DFT results

HfV in Pm-3m, spins tetrahedral | LDA (remark: doubtful) | energy with respect to the calculation started from parallel spins -36.16 meV per V atom
VO2(R), 90° spiral spin structure | WC | energy with respect to the calculation started from parallel spins 49.13 meV per V atom